formula & space group & system & method & remark & result \\
\hline
N_O in amorphous In-Ga-Zn-O (In:Ga:Zn = 1:4:1) & - & on a threefold O site with Ga neighbors at 1.83, 1.87 and 1.97 Å in the pristine host, Fermi energy at the conduction band edge, with respect to ½N$_2$ and ½O$_2$ & DD-PBE0 & a learned potential made the glass; not checked against measurements, and a related check on crystals missed; a single hole may be bound too weakly; one site in one model & formation energy (charge 0) 4.93 eV \\
bare W(110) & - & Mo atom (in C5MoO5; bonded to 5 C, and to 4 W of the surface) of reacted Mo(CO)6 (split into C5MoO5 (on W) and CO (on W)), coverage 0.88 per nm² & r²SCAN ΔSCF on r²SCAN+rVV10 geometries & its lab check passed, but had no case like this; its calibration, in a metal, may not carry over; other products may be lower; less sure for a transition metal in a compound & core-level Mo 3d5/2 binding energy (from the Fermi level, calibrated to one measured line) 227.70 eV \\
amorphous InGaZnO$_4$ cooled from the melt at 3 K/ps & - & O atom (bonded to 1 Ga and 3 Zn; 2.75 Å from the defect) at interstitial H (charge -1; as H on metal; nearest metals Zn at 1.8 Å, In at 2.0 Å, Zn at 2.1 Å, Ga at 3.1 Å and Ga at 3.4 Å) & HSE06 on r²SCAN geometries & such values missed their lab check; a learned potential made the glass; usually not the lowest form at this charge; includes a lasting rearrangement of the glass & quadrupole coupling C_Q of ¹⁷O 2.80 MHz \\
BCl$_3$ on Si(111) terminated by one H atom per surface Si atom & - & coverage 0.87 × 10¹⁴ cm⁻², molecular state & r²SCAN+rVV10 & - & shortest nonbonded distance from adsorbate Cl to surface H 3.13 Å; largest change in B-Cl bond length on adsorption 0.002 Å \\
bixbyite In2O3 & Ia-3 & Se on O's site, in its lowest form at each charge & r2SCAN & not checked against measurements & relaxation volume (charge 0) 18.0 Å³; slope of the formation energy with tensile biaxial strain in the (001) plane (charge 0, minimum over orientations) -222 meV/%; slope of the formation energy with tensile biaxial strain in the (001) plane (charge 0, maximum over orientations) -142 meV/%; slope of the formation energy with tensile strain under uniaxial stress along [110] (charge 0, minimum over orientations) -130 meV/%; slope of the formation energy with tensile strain under uniaxial stress along [110] (charge 0, maximum over orientations) -11 meV/% \\
(101) surface of α-cristobalite SiO$_2$ with 4.9 Q³ silanols/nm² & - & band of the O-H stretch of OH bonded to Si (2 modes per cell) at the reacting site before the step O-H* + SiH2I2 → O-SiH2I* + HI, slab model with a cell area of 1.6 nm² & r²SCAN+rVV10 & such values missed their lab check in r2SCAN+rVV10 & harmonic wavenumber (intensity-weighted mean) 3773 cm-1; anharmonic wavenumber (Morse estimate) 3582 cm-1; harmonic wavenumber with D in place of H 2747 cm-1 \\
amorphous indium gallium zinc oxide with an atomic ratio of In:Ga:Zn = 1:1:2 & - & O atom (bonded to 1 In, 1 Ga and 2 Zn; 3.98 Å from the defect) at interstitial H (charge -1; as a hydroxyl; nearest metals Zn at 2.4 Å, Zn at 2.5 Å, Zn at 2.6 Å, In at 2.8 Å and Zn at 3.1 Å) & LAK on r²SCAN geometries & such values missed their lab check; a learned potential made the glass; it may ionize in a larger cell; metals trap two of the electrons, and in HSE06 such forms are almost never as stable as charge +1 & quadrupole coupling C_Q of ¹⁷O 1.40 MHz \\
Cu–Ir pair (neutral atoms, isolated) & - & lowest electronic state obtained, classical binary collision, repulsive part of the potential only, energy in the centre-of-mass frame & scalar-relativistic CCSD(T) & not checked against measurements & momentum-transfer cross section (at 100 eV) 4.27 Å² \\
Al(Me-amd) adsorbed on Ru(10-15) & - & Me-amd: N,N'-dimethylacetamidinate & RPBE//rev-vdW-DF2 & the same calculation in rev-vdW-DF2 missed its lab check & formation energy (against Al(s), CH4(g), NH3(g) and H2(g)) 2.73 eV \\
native oxide of molybdenum, modeled as amorphous MoO$_3$ with 4.1 OH per nm² & - & reaction butanal → C4H7O* + H* (as an enolate), 1.46 nm² supercell, gas pressure 10 Pa & transition-state theory on optB88-vdW//r²SCAN+rVV10 & r2SCAN+rVV10 missed its lab check on sticking probabilities; a by-product's leaving isn't counted; one patch of a glass that a learned potential made; the product can fall back, so it assumes a further step that takes 1 s; with estimated vibrations & log10 of the net rate per site in s⁻¹, ignoring competing reactions (150 °C) -8.1; log10 of the net rate per site in s⁻¹, ignoring competing reactions (250 °C) -9.3; log10 of the net rate per site in s⁻¹, ignoring competing reactions (350 °C) -10.2; log10 of the net rate per site in s⁻¹, ignoring competing reactions (450 °C) -10.8 \\
interstitial Al atom in low-density a-SiO$_2$ & - & net charge 0, mean of the cells & r2SCAN & not checked against measurements; the glass is a bond-switching model & barrier to migrate 10 Å from its lowest site 2.33 eV \\
W_Al at the Σ5 (310)[001] STGB in L1₂ Al$_3$Sc & - & 1 solute atom per 1.06 nm² & RPBE & not checked against measurements & Rice-Wang change in the work of separation per solute atom (negative if embrittling) (solute at its most stable site on either fracture surface) 0.85 eV \\
monoclinic HfO2 & P21/c & interstitial Co, charge +2, spin 1/2, about Ci symmetry, nucleus: Hf with 7 O at 2.05 to 2.23 Å and 1 Co at 2.53 Å, 2.53 Å from the atom with the most spin, mean of 2 alike & HSE06 & hardly checked against measurements for such a metal; the isotropic part lacks core polarization & principal ¹⁷⁷Hf hyperfine value (smallest in size) -0.01 MHz; principal ¹⁷⁷Hf hyperfine value (middle in size) -0.65 MHz; principal ¹⁷⁷Hf hyperfine value (largest in size) -1.04 MHz \\
gas-phase dissociation MoOCl(NMe2)⁻ → MoCl(NMe2) + O⁻ & - & - & ωB97M-V//ωB97X-D3(BJ) & not checked against measurements & dissociation energy at 0 K 6.42 eV \\
the reaction CH3OH* → CH2OH* + H* on Si-terminated NiSi2(111) & - & - & rev-vdW-DF2 & this method missed its lab check & activation barrier from the adsorbed reactant 1.68 eV; energy of the transition state relative to the gas-phase reactant 1.20 eV \\
Ta & Im-3m & Cd on Ta's site & PBEsol & this method missed its lab check & change in formation energy at a hydrostatic volume change of -1.5% 29 meV; change in formation energy at a hydrostatic volume change of +1.5% -32 meV; change in formation energy at -2% biaxial strain in the (110) plane 31 meV; change in formation energy at +2% biaxial strain in the (110) plane -43 meV; change in formation energy at -1% strain under uniaxial stress along [100] 4 meV; change in formation energy at +1% strain under uniaxial stress along [100] -7 meV \\